compound  space group  method  remark  excess enthalpy over a mechanical mixture of P-1 Na₄MoN₂O₂ and P-1 Na₄MoN₂S₂ [meV per atom]
Na8Mo2N4SO3  P1  PBEsol  doubtful: the cell and its end members may not have kept one structure  13.97
Na₈Mo₂N₄S₃O  P1, no. 1  PBEsol  doubtful: the cell and its end members may not have kept one structure  8.506